Calculated properties

triclinic CoTe₂I (space group P-1); r2SCAN+rVV10; N(EF) 0.50 per eV per atom
tetragonal PdIrLa₂As₂O₂ (space group P-4m2); r2SCAN meta-GGA; shear modulus 35.2 GPa; Young's modulus (Y) 93.9 GPa; Poisson's ratio (μ) 0.33; density 8.48 g cm⁻³; B 92.2 GPa; Ranganathan–Ostoja-Starzewski anisotropy index 0.66
monoclinic Fe₅Mn₇Sc (space group Cm); r2SCAN meta-GGA; resistivity × MFP, worst axis 33.0 ×10⁻¹⁶ Ω m²; current spin polarisation P 39 %
tetragonal OsRb₂O₂Br₄ (space group I4/mmm); r2SCAN+rVV10 shifted to the HSE06 gap; long-wavelength refractive index 1.97; ε_inf 3.86; refractive index at a wavelength of 589 nm 2.05; double refraction at long wavelengths 0.088; Δn at 589 nm 0.104; Abbe number 15
CeS3 (space group P21/m); r2SCAN with spin–orbit coupling; valence-band spin splitting 0.00 meV; valence-band spin-splitting coefficient α 0.00 eV Å; conduction band spin-splitting energy 0.00 meV; CB spin-splitting coefficient α 0.00 eV Å
monoclinic Ta₂O₉Te₂ (space group P2₁/c); r2SCAN with spin–orbit coupling; valence-band spin splitting 0.00 meV; valence-band spin-splitting coefficient α 0.00 eV Å; conduction band spin-splitting energy 0.00 meV; CB spin-splitting coefficient α 0.00 eV Å
monoclinic In₇Pt₄Ca₃ (space group C2/m); r2SCAN meta-GGA; volume-normalised absorption cross-section of a small spherical particle in water over 400–700 nm 23 μm²/μm³; volume-normalised absorption cross-section of a small spherical particle in water over 700–1350 nm 3.9 μm²/μm³
CsUF6 (space group R-3); r2SCAN+U; saturation magnetization 0.076 T
tetragonal NH₄OCN (space group P4/nmm); r2SCAN+rVV10; E above hull 50 meV/atom; cohesive energy 4.21 eV per atom; density 1.45 g cm⁻³; vs observed: density = 1.342 g/cm³ (tetragonal)
orthorhombic V₄YLa₃O₁₆ (space group C222); r2SCAN shifted to the HSE06 gap; long-wavelength refractive index 2.01; ε_inf 4.03; refractive index at a wavelength of 589 nm 2.06; double refraction at long wavelengths 0.164; Δn at 589 nm 0.178; Abbe number 28
Y2ScCSb (space group P4/mmm); r2SCAN meta-GGA; average Bader volume per Y atom 16.5 Å³; average Bader volume per Sc atom 12.9 Å³; average Bader volume per C atom 18.9 Å³; average Bader volume per Sb atom 43.2 Å³
tetragonal AlZn₄Ba₅ (space group P4/mmm); r2SCAN meta-GGA; T_vis of a 10 nm film 33 %; width of the hyperbolic region 0.00 eV; average interband ε₂ between 800 and 2500 nm 26
trigonal IrScFeO₆ (space group P-31c); r2SCAN+U; absolute difference between majority- and minority-spin VBM energies 0.59 eV; conduction band edge splitting ΔEc between spin channels 1.45 eV
orthorhombic PdMg₄Sr (space group Pmma); r2SCAN meta-GGA; E_f -0.32 eV per atom
hexagonal SnInY₄N₂ (space group P-6m2); r2SCAN meta-GGA; N(EF) 0.43 per eV per atom
monoclinic GaAu₁₁Sr (space group C2/m); r2SCAN meta-GGA; reflectivity for light of wavelength 450 nm 49 %; reflectivity for light of wavelength 550 nm 64 %; reflectivity for light of wavelength 633 nm 72 %; reflectivity for light of wavelength 650 nm 72 %
tetragonal InRh₃Mg₂ (space group P4/mmm); r2SCAN meta-GGA; Vzz(Mg) 0.19 ×10²¹ V/m²; asymmetry parameter η of the Mg EFG tensor 0.00; absolute value of eQV_zz/h at the magnesium nucleus 0.930 MHz; highest pure quadrupole resonance frequency of magnesium 0.279 MHz; Vzz(In) -2.38 ×10²¹ V/m²; asymmetry parameter η of the In EFG tensor 0.00
monoclinic InBi₄S₇ (space group Cm); r2SCAN+rVV10; elastic tensor component C44 7.6 GPa; elastic tensor component C55 12.9 GPa; elastic tensor component C66 21.7 GPa; elastic tensor component C15 5.8 GPa; elastic tensor component C25 10.7 GPa; elastic tensor component C35 3.7 GPa
Sr5Ga9 (space group Cmcm); r2SCAN meta-GGA; intraband plasma frequency 2.34 eV; Fermi velocity vF (rms) 4.73 ×10⁵ m/s; λ × ρ0 43.9 ×10⁻¹⁶ Ω m²; minimum unscreened plasma frequency 1.81 eV; largest intraband plasma frequency 3.02 eV; electrical resistivity times electron mean free path (ρ·λ) for transport along the best axis 26.9 ×10⁻¹⁶ Ω m²
cubic InAuGdLi (space group F-43m); r2SCAN meta-GGA; mean atomic volume 20.3 Å3/atom
triclinic SnMgP₂O₇ (space group P-1); r2SCAN shifted to the HSE06 gap; direct absorption onset at α = 1 μm⁻¹ 5.00 eV; calculated onset energy in excess of the band gap Eg 0.19 eV; direct absorption onset at α = 10 μm⁻¹ 5.22 eV; 589 nm absorption coefficient due to k-conserving transitions 0.00 per μm; ideal solar cell efficiency η (thickness L = 0.5 μm, direct absorption) 0.0 %
monoclinic InAg₂Sr₂ (space group C2/c); r2SCAN meta-GGA; elastic tensor component C46 1.4 GPa
monoclinic Pt₆Y₂Si (space group C2/m); r2SCAN meta-GGA (remark: metallic, and in good metals electrons carry most of the heat); K/μ 3.01; speed of longitudinal sound waves 4.21 km/s; shear wave velocity 2.02 km/s; average elastic wave velocity vm 2.27 km/s; T_Debye 260 K; minimal lattice thermal conductivity (k_min) 0.68 W/m-K
Cs3CrO4 (space group C2); r2SCAN+U; E_f -1.95 eV per atom; vs observed: Cs3CrO4 (phase not stated): formation enthalpy = -1543.1 kJ/mol